Rb3MnH6 (Fm-3m)
functional: r2SCAN meta-GGA
bulk modulus: 25 GPa

Co1 Ni6 Rh1 (P4/mmm, No. 123)
functional: MACE-MPA-0 (machine-learned potential)
bulk modulus: 217 GPa

Mg2LaTaO6 (R3)
functional: r2SCAN meta-GGA
bulk modulus: 132 GPa

B1 InN, at 1 GPa
functional: r2SCAN meta-GGA
bulk modulus: 191 GPa
measured: InN (rocksalt, Fm-3m) at ambient pressure: bulk modulus = 170 GPa

As2 Pd1 U1 (P4/nmm, No. 129)
functional: PET-OMat-S (machine-learned potential)
bulk modulus: 110 GPa

Lu2 Se1 Si1 (R-3m, No. 166)
functional: GGA-PBEsol
bulk modulus: 75 GPa

Co1 Cu2 Pd4 Pt2 (Imm2, No. 44)
functional: EAM (force field)
bulk modulus: 205 GPa

Bi1 F1 S1 (P6₃mc, No. 186), on the lattice of BiSeF
functional: optB88-vdW
bulk modulus: 20 GPa

Fe3GaCd2 (P4/mmm)
functional: GGA-PBEsol
bulk modulus: 128 GPa

C3 Nb1 Si2 (P3m1, No. 156)
functional: SevenNet-0 (machine-learned potential)
bulk modulus: 207 GPa

Cu15 Ir1 (P-6m2, No. 187)
functional: GGA-PBEsol
bulk modulus: 178 GPa

ordered ZnS₀.₂Te₀.₈ (Imm2, No. 44)
functional: GGA-PBEsol
bulk modulus: 54 GPa